Calculated properties

Ir3Rh5 (Pmm2) by DFT-HSE06 → near-Fermi-level density of states (DOS, window half-width ≈ 0.4 eV) 0.860 states/eV per atom
(100) SnGe7C2 surface (No. 119), 5.6 Å film by DFT-PBEsol (remark: doubtful: the cells may differ in a second way, such as a distortion that only some of them made, so their differences needn't come from the stated change) → surface energy per unit area 0.8 J/m2
La2Au3Al4Ge (lanthanum gold aluminum germanide) (No. 115), neutral interstitial lanthanum (La_i), 30-atom cell by DFT-r2SCAN → near-Fermi-level density of states (DOS, window half-width ≈ 0.4 eV) 0.328 states/eV per atom
Cu2ZnSnSe4 (I-42m), Re substituting for Cu, 1 in 8 by DFT (LDA) (remark: doubtful) → net spin magnetisation per cell 0.220 μB, maximum atom-resolved spin moment 0.092 μB